Computed values

crystal & space group & functional & result \\
\hline
Ca$_{4}$PdGa$_{3}$ & Pmm2, #25 & DFT-r2SCAN & electrons per atom (filled shells, Pd 4d) 9.6; band centre from the Fermi level (filled shells, Pd 4d) -3.23 eV; electrons per atom (filled shells, Ga 4s) 1.5; band centre from the Fermi level (filled shells, Ga 4s) -6.01 eV; electrons per atom (filled shells, Ga 4p) 2.9; band centre from the Fermi level (filled shells, Ga 4p) -1.68 eV \\
Ti12PtAl3 & P4/mmm & DFT-r2SCAN & electrons per atom (filled shells, Ti 3d) 2.9; band centre from the Fermi level (filled shells, Ti 3d) -1.27 eV; electrons per atom (filled shells, Pt 5d) 8.9; band centre from the Fermi level (filled shells, Pt 5d) -3.86 eV; electrons per atom (filled shells, Al 3p) 2.7; band centre from the Fermi level (filled shells, Al 3p) -2.43 eV \\
La$_{2}$Co$_{2}$Ni$_{15}$ & R$\bar{3}$m, #166 & DFT-r2SCAN & electrons per atom (filled shells, Ni 3d) 8.8; band centre from the Fermi level (filled shells, Ni 3d) -2.14 eV \\
ordered Hf$_{2.5}$Ti$_{2.5}$Ge$_{3}$ & Amm2, #38 & DFT-r2SCAN & electrons per atom (filled shells, Ge 4p) 3.1; band centre from the Fermi level (filled shells, Ge 4p) -3.24 eV \\
C4H16Mo4N2O14 & P-1 & r²SCAN+U+rVV10 & electrons per atom (filled shells, C 2p) 3.0; band centre from the valence band top (filled shells, C 2p) -4.26 eV; electrons per atom (filled shells, O 2p) 4.8; band centre from the valence band top (filled shells, O 2p) -2.13 eV \\
Sr2Ni3 & Cmce & DFT-r2SCAN & electrons per atom (filled shells, Ni 3d) 9.0; band centre from the Fermi level (filled shells, Ni 3d) -1.49 eV \\
Ag$_{4}$ZnCl$_{6}$ & Cc, #9 & r²SCAN+rVV10 & electrons per atom (filled shells, Ag 4d) 9.9; band centre from the valence band top (filled shells, Ag 4d) -1.85 eV; electrons per atom (filled shells, Zn 3d) 10; band centre from the valence band top (filled shells, Zn 3d) -6.15 eV; electrons per atom (filled shells, Cl 3p) 5.6; band centre from the valence band top (filled shells, Cl 3p) -2.98 eV \\
Ca$_{3}$MoO$_{6}$ & C2/m, #12 & DFT-r2SCAN & electrons per atom (filled shells, Mo 4d) 3.3; band centre from the valence band top (filled shells, Mo 4d) -3.97 eV; electrons per atom (filled shells, O 2p) 5.1; band centre from the valence band top (filled shells, O 2p) -1.73 eV \\
CH$_{8}$CuN$_{2}$O$_{5}$P$_{2}$ & C2/c, #15 & r²SCAN+rVV10 & electrons per atom (filled shells, N 2p) 4.2; band centre from the valence band top (filled shells, N 2p) -5.90 eV; electrons per atom (filled shells, H 1s) 0.8; band centre from the valence band top (filled shells, H 1s) -6.65 eV; electrons per atom (filled shells, Cu 3d) 9.2; band centre from the valence band top (filled shells, Cu 3d) -2.25 eV \\
Cs$_{4}$La$_{3}$PuTe$_{8}$ & R$\bar{3}$m, #166 & r²SCAN+rVV10 & electrons per atom (filled shells, Cs 5p) 6.0; band centre from the valence band top (filled shells, Cs 5p) -8.65 eV; electrons per atom (filled shells, La 5d) 1.8; electrons per atom (filled shells, La 4f) 0.2; band centre from the valence band top (filled shells, La 4f) -1.04 eV; electrons per atom (filled shells, Pu 6d) 2.0 \\
YScGa$_{4}$ & Immm, #71 & DFT-r2SCAN & electrons per atom (filled shells, Ga 4p) 2.4; band centre from the Fermi level (filled shells, Ga 4p) -3.04 eV \\
C8H8HgN4S2 & Fdd2 & r²SCAN+rVV10 & electrons per atom (filled shells, H 1s) 0.7; band centre from the valence band top (filled shells, H 1s) -5.14 eV; electrons per atom (filled shells, S 3p) 4.3; band centre from the valence band top (filled shells, S 3p) -2.77 eV \\
Sr$_{7}$O(BO$_{3}$)$_{4}$ & C2/c, #15 & DFT-r2SCAN & electrons per atom (filled shells, B 2p) 1.0; band centre from the valence band top (filled shells, B 2p) -3.98 eV; electrons per atom (filled shells, O 2p) 5.1; band centre from the valence band top (filled shells, O 2p) -2.10 eV \\
Tb2Ni12P7 & P-6 & DFT-r2SCAN & electrons per atom (filled shells, Tb 5d) 2.6; band centre from the Fermi level (filled shells, Tb 5d) -3.65 eV; electrons per atom (filled shells, Ni 3d) 8.8; band centre from the Fermi level (filled shells, Ni 3d) -2.45 eV; electrons per atom (filled shells, P 3p) 3.8; band centre from the Fermi level (filled shells, P 3p) -5.37 eV \\
SrPd$_{2}$In$_{5}$ & Immm, #71 & DFT-r2SCAN & electrons per atom (filled shells, Pd 4d) 9.4; band centre from the Fermi level (filled shells, Pd 4d) -3.33 eV; electrons per atom (filled shells, In 5s) 1.1; band centre from the Fermi level (filled shells, In 5s) -5.62 eV; electrons per atom (filled shells, In 5p) 2.1; band centre from the Fermi level (filled shells, In 5p) -3.10 eV \\
Li$_{4}$Cr$_{3}$V$_{3}$W$_{2}$O$_{16}$ & P1, #1 & r²SCAN+U & electrons per atom (filled shells, O 2p) 5.0; band centre from the valence band top (filled shells, O 2p) -4.64 eV \\
KAgPuS$_{3}$ & Cmcm, #63 & r²SCAN+rVV10 & electrons per atom (filled shells, K 3p) 6.0; band centre from the valence band top (filled shells, K 3p) -13.52 eV; electrons per atom (filled shells, Ag 4d) 9.7; band centre from the valence band top (filled shells, Ag 4d) -4.07 eV; electrons per atom (filled shells, Pu 6d) 2.5; electrons per atom (filled shells, Pu 5f) 5.1 \\
Ag3CuRh2O6 & C2/m & r²SCAN+U & electrons per atom (filled shells, O 2p) 4.9; band centre from the Fermi level (filled shells, O 2p) -4.55 eV \\
BaCoP$_{2}$O$_{7}$ & P2$_{1}$/c, #14 & r²SCAN+U & electrons per atom (filled shells, O 2p) 5.1; band centre from the valence band top (filled shells, O 2p) -3.29 eV \\
Y$_{3}$Fe$_{2}$Ge$_{7}$ & Cmmm, #65 & DFT-r2SCAN & electrons per atom (filled shells, Y 4d) 2.2; band centre from the Fermi level (filled shells, Y 4d) -2.91 eV; electrons per atom (filled shells, Fe 3d) 7.0; band centre from the Fermi level (filled shells, Fe 3d) -2.13 eV; electrons per atom (filled shells, Ge 4s) 1.4; band centre from the Fermi level (filled shells, Ge 4s) -8.75 eV \\
TiTa$_{3}$S$_{6}$ & P6$_{3}$22, #182 & DFT-r2SCAN & electrons per atom (filled shells, Ti 3d) 2.8; band centre from the Fermi level (filled shells, Ti 3d) -2.86 eV; electrons per atom (filled shells, Ta 5d) 4.0; electrons per atom (filled shells, S 3p) 4.5; band centre from the Fermi level (filled shells, S 3p) -4.75 eV \\
Ag3Mn(IO3)6 & P-1 & DFT-r2SCAN & electrons per atom (filled shells, O 2p) 4.9; band centre from the valence band top (filled shells, O 2p) -3.41 eV \\
La$_{2}$Cu$_{4}$InGe$_{3}$ & P$\bar{4}$m2, #115 & DFT-r2SCAN & electrons per atom (filled shells, In 5s) 1.2; band centre from the Fermi level (filled shells, In 5s) -5.82 eV; electrons per atom (filled shells, In 5p) 2.2; band centre from the Fermi level (filled shells, In 5p) -3.22 eV; electrons per atom (filled shells, Ge 4s) 1.4; band centre from the Fermi level (filled shells, Ge 4s) -8.67 eV \\
CsPaV$_{2}$O$_{7}$ & P4/mmm, #123 & DFT-r2SCAN & electrons per atom (filled shells, Cs 5p) 5.9; band centre from the valence band top (filled shells, Cs 5p) -8.43 eV; electrons per atom (filled shells, Pa 6d) 1.4; band centre from the valence band top (filled shells, Pa 6d) -5.54 eV; electrons per atom (filled shells, Pa 5f) 1.4; band centre from the valence band top (filled shells, Pa 5f) -3.71 eV \\
FeTi$_{4}$(PO$_{4}$)$_{6}$ & C2, #5 & r²SCAN+U & electrons per atom (filled shells, Fe 3d) 6.1; band centre from the valence band top (filled shells, Fe 3d) -3.31 eV; electrons per atom (filled shells, Ti 3d) 1.9; band centre from the valence band top (filled shells, Ti 3d) -4.82 eV; electrons per atom (filled shells, P 3p) 1.0; band centre from the valence band top (filled shells, P 3p) -6.09 eV \\
Na$_{2}$PbTcCl$_{8}$ & P2/m, #10 & r²SCAN+rVV10 & electrons per atom (filled shells, Pb 6s) 2.0; band centre from the valence band top (filled shells, Pb 6s) -6.41 eV; electrons per atom (filled shells, Pb 6p) 1.2; electrons per atom (filled shells, Tc 4d) 5.1; band centre from the valence band top (filled shells, Tc 4d) -3.61 eV; electrons per atom (filled shells, Cl 3p) 5.5 \\
La$_{6}$In$_{2}$NF & Fm$\bar{3}$m, #225 & r²SCAN+rVV10 & electrons per atom (filled shells, In 5p) 2.2; band centre from the Fermi level (filled shells, In 5p) -1.43 eV; electrons per atom (filled shells, N 2p) 3.8; band centre from the Fermi level (filled shells, N 2p) -3.80 eV; electrons per atom (filled shells, F 2p) 5.3; band centre from the Fermi level (filled shells, F 2p) -8.92 eV \\
MnFeAs$_{4}$ & P2/m, #10 & DFT-r2SCAN & electrons per atom (filled shells, As 4p) 3.5; band centre from the Fermi level (filled shells, As 4p) -3.63 eV \\
RbZnInAs$_{2}$ & C2/m, #12 & r²SCAN+rVV10 & electrons per atom (filled shells, Rb 4p) 6.0; band centre from the valence band top (filled shells, Rb 4p) -11.89 eV; electrons per atom (filled shells, Zn 3d) 10; band centre from the valence band top (filled shells, Zn 3d) -7.17 eV; electrons per atom (filled shells, In 5s) 1.1; band centre from the valence band top (filled shells, In 5s) -6.14 eV \\
Fe$_{2}$Ni$_{8}$Si & C2/m, #12 & DFT-r2SCAN & electrons per atom (filled shells, Fe 3d) 6.6; band centre from the Fermi level (filled shells, Fe 3d) -3.43 eV; electrons per atom (filled shells, Ni 3d) 8.8; band centre from the Fermi level (filled shells, Ni 3d) -2.33 eV; electrons per atom (filled shells, Si 3p) 3.2; band centre from the Fermi level (filled shells, Si 3p) -5.05 eV \\
Ni$_{8}$Si$_{2}$P & C2/m, #12 & DFT-r2SCAN & electrons per atom (filled shells, Ni 3d) 8.9; band centre from the Fermi level (filled shells, Ni 3d) -2.17 eV; electrons per atom (filled shells, Si 3p) 3.2; band centre from the Fermi level (filled shells, Si 3p) -4.89 eV; electrons per atom (filled shells, P 3p) 3.8; band centre from the Fermi level (filled shells, P 3p) -5.96 eV \\
Ag$_{2}$ZrSe$_{2}$S & C2/m, #12 & DFT-r2SCAN & electrons per atom (filled shells, Ag 4d) 9.8; band centre from the valence band top (filled shells, Ag 4d) -4.01 eV; electrons per atom (filled shells, Zr 4d) 2.7; electrons per atom (filled shells, Se 4p) 4.7; band centre from the valence band top (filled shells, Se 4p) -2.84 eV; electrons per atom (filled shells, S 3p) 4.7 \\